DFT results

crystal  symmetry  theory  result  measured
Ca$_2$Sb  I4/mmm  DFT (r2SCAN)  density 3.54 g/cm³; energy above competing phases -3 meV/atom; cohesive energy 3.30 eV/atom  Ca2Sb (I4mm): density 3.65 g/cm³ (single crystal)
N$_{35}$Si$_{14}$Ta$_8$TlW$_6$  P$\bar{6}$  DFT (r2SCAN)  density 7.71 g/cm³; energy above competing phases 33 meV/atom; cohesive energy 6.55 eV/atom; states at Fermi level 0.01 per eV per atom  -
MgRu2OsSi4  P-1  r2SCAN+rVV10  density 7.85 g/cm³; energy above competing phases -29 meV/atom; cohesive energy 5.95 eV/atom  -
hexagonal B$_2$Re  -  DFT (r2SCAN)  density 12.68 g/cm³; energy above competing phases -92 meV/atom; cohesive energy 7.03 eV/atom; states at Fermi level 0.20 per eV per atom  density 12.68 g/cm³ (hexagonal, theoretical density)
rocksalt MgTe  -  DFT (r2SCAN)  density 4.79 g/cm³; energy above competing phases 72 meV/atom; cohesive energy 2.98 eV/atom  MgTe (phase not stated): cohesive energy 2.86 eV per atom (heats of formation); MgTe (wurtzite, P63mc): density 3.85 g/cm³
Cs3LuAs2  Ibam  DFT (r2SCAN)  density 4.71 g/cm³; energy above competing phases -20 meV/atom; cohesive energy 2.88 eV/atom  -
Ge$_7$Ni$_{18}$Si$_2$  P$\bar{6}$m2  DFT (r2SCAN)  density 8.81 g/cm³; energy above competing phases 49 meV/atom; cohesive energy 4.73 eV/atom; states at Fermi level 0.62 per eV per atom  -
Y2ScN3  P-3m1  DFT (r2SCAN)  density 5.40 g/cm³; energy above competing phases 52 meV/atom; cohesive energy 6.42 eV/atom  -